[HSE06] 4H-SiC, interstitial F atom next to an interstitial F atom: transition level above valence band (0/-2) = 2.01 eV, transition level below conduction band (0/-2) = 1.13 eV
[r2SCAN with HSE06 band edges] normal spinel Mg2TiO4 (space group Fd-3m), Ti on Mg's site (remark: further charges may be stable): zero phonon line (hole capture at charge +1) = 3.58 eV, relaxation energy (hole capture at charge +1) = 0.87 eV, mean phonon energy (hole capture at charge +1) = 88 meV, lower bound on the Huang Rhys factor (hole capture at charge +1) = 9.9, classical barrier to nonradiative capture (hole capture at charge +1) = 2.10 eV, emission peak if radiative (hole capture at charge +1) = 2.70 eV
[r²SCAN] hexagonal BN, B on the N site next to a C dopant on a N site: transition level above valence band (+1/0) = 1.35 eV, transition level above valence band (0/-1) = 2.57 eV, transition level above valence band (-1/-2) = 4.08 eV
[r2SCAN+U] Ni2V2O7(110) (space group C2/m), O-terminated, with O and Ni beneath, from the bulk band edges: ionization energy = 7.7 eV
[r2SCAN+rVV10] GdAtBr2 (space group C2/m): layer thickness between outermost nuclei = 3.72 Å, layer spacing in the crystal = 6.67 Å, shortest contact between layers = 3.93 Å
[r²SCAN] Sc2SbSe (space group Pmmn): volume = 23 Å³/atom
[HSE06] BiGaTeO6 (space group P312), Bi on the Ga site (remark: further charges may be stable): transition level above valence band (+2/0) = 1.28 eV, transition level below conduction band (+2/0) = 2.31 eV
[r2SCAN on a learned potential's paths] cubic La2O3 (space group Ia-3), La migration by the interstitial mechanism, charge: 3, path: the easiest: migration barrier = 1.11 eV
[r²SCAN] BaCu4As2(10-11) (space group R-3m), Cu-terminated, with As beneath: surface energy = 0.7 J/m2
[r2SCAN with HSE06 band edges] tetragonal ErPO4, Hf dopant on an Er site, in the growth that favours it most: formation energy with Fermi level in mid gap = 0.23 eV
[r²SCAN] Ti5Si2C3 MAX phase(10-11), Ti-terminated, with C, Si, Ti and Ti beneath: work function = 3.3 eV
[r2SCAN with HSE06 band edges] GaNbO4 (space group C2/m), Mg dopant on a Ga site: emission width at 300 K (electron capture at charge 0) = 0.74 eV
[r2SCAN+rVV10 with HSE06 band edges] ZnIn2Te3Se (space group P1), Te on the Se site, in the growth that favours it most: formation energy with Fermi level at valence band top (charge 0) = -0.02 eV
[r²SCAN] CaV2O6 (space group C2/m), neutral vanadium vacancy, V-rich: unrelaxed formation energy = 17.23 eV, change of net moment = 1 μB
[HSE06] As2SeS2 (space group P21/c), S on the As site, site 4e at 0.05 0.13 0.28 (remark: further charges may be stable): transition level above valence band (+1/-1) = 1.02 eV, transition level below conduction band (+1/-1) = 0.77 eV
[r²SCAN] CsK2(10-11) (space group P63/mmc), Cs-terminated, with Cs and K beneath: work function = 2.0 eV
[r2SCAN with HSE06 band edges] BaAgSF (space group P4/nmm), N dopant on a S site, in the growth that favours it most: formation energy with Fermi level at valence band top (charge +1) = 4.25 eV, formation energy with Fermi level at valence band top (charge 0) = 4.70 eV, formation energy with Fermi level at valence band top (charge -1) = 6.09 eV
[r2SCAN with HSE06 band edges] CuInZrSe3 (space group Cmcm), Zr on the Cu site (remark: further charges may be stable): unpaired electrons (charge +3) = 0.00, unpaired electrons (charge +2) = 1, unpaired electrons (charge +1) = 0.00
[r²SCAN] Ti3MoC4(0001) (space group R-3m), terminated by a half layer of Mo, with C beneath: tensile surface stress averaged over directions = 0.4 N/m
[r2SCAN with HSE06 band edges] Be2SnGeP4 (space group I-4), Mn on Sn's site: unpaired electrons (charge +1) = 2, unpaired electrons (charge 0) = 3, unpaired electrons (charge -1) = 4, unpaired electrons (charge -2) = 5
[HSE06] BaLaBi2S6(011) (space group P21/c), S-terminated, with S and Bi beneath, from the bulk band edges: ionization energy = 4.8 eV
[r2SCAN with HSE06 band edges] SrZnO2 (space group Pnma), O vacancy, site 4c at 0.05 0.25 0.74 (remark: further charges may be stable): zero phonon line (hole capture at charge +1) = 2.22 eV, relaxation energy (hole capture at charge +1) = 1.14 eV, mean phonon energy (hole capture at charge +1) = 39 meV, lower bound on the Huang Rhys factor (hole capture at charge +1) = 29.1, classical barrier to nonradiative capture (hole capture at charge +1) = 0.26 eV, emission peak if radiative (hole capture at charge +1) = 1.08 eV
[r2SCAN with HSE06 band edges] K2TeO3 (space group P-3), N dopant on an O site, in the growth that favours it most: formation energy with Fermi level in mid gap = 3.88 eV
[HSE06] ferroelectric orthorhombic HfO2, Hf vacancy (remark: v_Hf(0) can rearrange into a lower defect; the host may rearrange around v_Hf(0); v_Hf can rearrange into a lower defect; shallow levels aren't counted): highest stable charge = 0 e